- Ir(EtCp)(CO)2 adsorbed on Ir(111) precovered with 7.4 O per nm², in-plane cell area 1.61 nm²: RPBE//rev-vdW-DF2 (remark: the same calculation in rev-vdW-DF2 missed its lab check on clean surfaces) adsorption energy (negative if bound) 0.64 eV
- W(NtBu)2(NMe2)2 adsorbed on bare Cu2O(111), coverage 0.81 per nm², intact: HSE06-D3//r2SCAN+rVV10 (remark: not checked against measurements) adsorption energy (negative if bound) -3.73 eV
- BCl3 adsorbed on α-cristobalite SiO2(101) with 4.9 Si-H per nm², coverage 0.61 per nm², intact: RPBE-D3//r2SCAN+rVV10 (remark: not checked against measurements) adsorption energy (negative if bound) -0.30 eV
- MoCp(CO)2(NO) adsorbed on Mo(110) precovered with 6.8 O per nm², in-plane cell area 1.75 nm²: RPBE//rev-vdW-DF2 (remark: the same calculation in rev-vdW-DF2 missed its lab check on clean surfaces; an adsorbed state may be short-lived) adsorption energy (negative if bound) -2.65 eV
- H2 adsorbed on Si-terminated PtSi(011) (axes b < a < c) precovered with 15.8 Si per nm², 1.58 nm² cell: rev-vdW-DF2 (remark: this method missed its lab check on clean surfaces; the search may have missed a lower arrangement of the layer) adsorption energy (negative if bound) -0.07 eV
- Rh(CH₂CHCH₂)₃ on the (211) surface of rhodium precovered with 7.9 NH species per nm², in-plane cell area 1.78 nm²: RPBE//rev-vdW-DF2 (remark: the same calculation in rev-vdW-DF2 missed its lab check on clean surfaces; an adsorbed state may be short-lived) adsorption energy (negative if bound) 1.02 eV
- TaCl₅ on C₂H₅-covered, Al-terminated Al₃Ta(110) (C₂H₅ coverage 5.0 nm⁻²), in-plane cell area 1.4 nm²: RPBE//rev-vdW-DF2 (remark: the same calculation in rev-vdW-DF2 missed its lab check on clean surfaces) adsorption energy (negative if bound) 0.30 eV
- W(CO)₆ on clean Al(111), non-dissociative adsorption, θ = 0.91 nm⁻²: rev-vdW-DF2 (remark: the same calculation in r2SCAN+rVV10 missed its lab check; at best metastable, as a reacted form is lower in r2SCAN+rVV10) adsorption energy (negative if bound) -0.34 eV
- Al(CH3CH(CH2)CH3)3 adsorbed on Al/Cu-terminated η2-CuAl(001) (axes b < c < a): rev-vdW-DF2 (remark: this method missed its lab check; a pose with a barely broken bond is lower; some starts fell apart, so it may be short-lived) adsorption energy (negative if bound) -1.55 eV, formation energy (against Al(s), CH4(g) and H2(g)) 6.26 eV
- SiH(NMe2)3 adsorbed on fluorinated bixbyite Y2O3(111), with 3.1 bridging F per nm², non-dissociative adsorption, θ = 0.52 nm⁻²: RPBE-D3//r2SCAN+rVV10 (remark: not checked against measurements) adsorption energy (negative if bound) -0.96 eV
- Al(C₂H₅)₃ adsorbed at Al/Ni-terminated NiAl(110) with 0.6 nm⁻² of pre-adsorbed iPr-amd, 1.64 nm² cell, iPr-amd: N,N'-diisopropylacetamidinate: r2SCAN+rVV10//rev-vdW-DF2 (remark: the same calculation in rev-vdW-DF2 missed its lab check on clean surfaces) adsorption energy (negative if bound) -1.47 eV
- Sn(NMe2)4 adsorbed on amorphous HfO2 with 6.7 F per nm², non-dissociative adsorption, θ = 0.84 nm⁻²: r2SCAN+rVV10 (remark: not checked against measurements; one small patch, and a learned potential made the glass; the surface is metastable, as it has a lower form) adsorption energy (negative if bound) -2.95 eV
- Si₃H₈* on Si-precovered Ni-terminated δ-Ni₂Si(100) (cell axes ordered b < a < c, 13.4 Si per nm²), in-plane cell area 1.05 nm²: r2SCAN+rVV10//rev-vdW-DF2 (remark: the same calculation in rev-vdW-DF2 missed its lab check on clean surfaces) adsorption energy (negative if bound) -0.59 eV
- CH₃C(CH₂)NH₂ on Al/Cu-terminated θ-CuAl₂(101): RPBE//rev-vdW-DF2 (remark: the same calculation in rev-vdW-DF2 missed its lab check) adsorption energy (negative if bound) -0.23 eV, formation energy (against CH4(g), NH3(g) and H2(g)) 3.41 eV
- atomic I adsorbate on the Si termination of NbSi₂(101̄2) after preadsorption of F to an areal density of 7.8 atoms/nm², in-plane cell area 1.53 nm²: optB88-vdW//rev-vdW-DF2 (remark: the same calculation in rev-vdW-DF2 missed its lab check on clean surfaces; the surface itself rearranges; the layer has a lower arrangement that the search missed) adsorption energy (negative if bound) -2.71 eV, change in adsorption energy from the clean surface (positive if weaker) 0.06 eV
- aniline adsorbed on fluorinated wurtzite ZnO(0001), with 5.6 bridging F per nm², non-dissociative adsorption, θ = 0.92 nm⁻²: RPBE-D3//r2SCAN+rVV10 (remark: not checked against measurements; the slab has an unscreened polarization field; a bond of the surface opens) adsorption energy (negative if bound) -2.02 eV